Calculated properties

1. MgSnSb₂ (I-42d, tetragonal), compare: mixture: PBEsol against the same mixture relaxed again formation energy with respect to competing phases (PBEsol) 52 meV per atom
2. zircon-type LuVO₄ (I4₁/amd, tetragonal): r2SCAN+rVV10 enthalpy of formation -3.3 eV atom⁻¹
3. Ti₂S₃ (C2/m, monoclinic): r2SCAN+rVV10 crystallographic density Dx 3.70 g/cc, ΔE vs. competing phases 21 meV per atom, E_coh 5.46 eV atom⁻¹, N(EF) 0.53 per eV per atom; vs experiment: Ti2S3 (phase not stated): density = 3.58 g/cm³
4. Nb3SiN (Cmcm), (130) surface: r²SCAN workfunction 4.0 eV
5. MgMnTe₂ (P-3m1, trigonal): HSEsol mean atomic volume 25 Å³ per atom
6. CaFe₂(PO₄)₂ (P2₁/c, monoclinic): r2SCAN+U energy to create one oxygen vacancy on a crystal facet 4.53 eV
7. CsYMo₂O₈ (P2/c, monoclinic), (100) surface: r²SCAN ionization potential 5.2 eV
8. Ga₁₆Al₁₆As₃₁P (Fmm2, orthorhombic): r2SCANh enthalpy of formation -0.6 eV atom⁻¹
9. Hf₂Ni (C2/m, monoclinic): r²SCAN net magnetization 0.0 μ_B/atom
10. Al₃BC (P6₃cm, hexagonal): HSE06 calculated Eg 1.0 eV
11. Li₃NdSe₃ (R-3, rhombohedral): r²SCAN (remark: 4f moments left out) net magnetization 0.0 μ_B/atom
12. NaPd₂S₃ (P-3m1, trigonal): r²SCAN mean atomic volume 20 Å³ per atom
13. Ra₃GeO₅ (I4/mcm, tetragonal): r2SCAN, without spin-orbit coupling, over all directions me* 0.31 m0
14. Sc₅Si₃ (P6₃/mcm, hexagonal), (10-12) surface: r2SCAN+rVV10 E_surf 1.6 J/m²
15. SrAu2Ga2 (P4/nmm): r²SCAN mean atomic volume 21 Å³ per atom
16. chalcopyrite CuBSe₂, (211) surface: PBEsol E_surf 0.5 J/m²
17. Pb31GeSe32 (R3m): LDA crystallographic density Dx 8.54 g/cc, ΔE vs. competing phases 5 meV per atom
18. CeCr(BO₃)₂ (R-3, rhombohedral): r2SCAN+U highest magnetic moment on any atom 2.47 μ_B, spontaneous magnetization 0.43 T, energy gain of the FM state over the most stable alternative spin configuration 2 meV per magnetic atom
19. Ti₂Nb₂C₃ (C2/m, monoclinic), (201) surface: r²SCAN workfunction 3.4 eV
20. Y2Tc3Si4 (P21/c): r²SCAN enthalpy of formation -0.8 eV atom⁻¹
21. PrInTe₂ (R-3m, rhombohedral): HSE06 (remark: 4f levels left out) calculated minimum direct band gap 1.14 eV
22. Li₂B₂Se₅ (Cmcm, orthorhombic): r2SCAN+rVV10 elastic shear modulus 9 GPa, Young's modulus 23 GPa
23. Na2Zn2Se3 (C2/c): G0W0 with spin-orbit coupling calculated Eg 3.1 eV
24. Ag₂₄Mg₇CdF₄₈ (P-1, triclinic): r²SCAN enthalpy of formation -1.9 eV atom⁻¹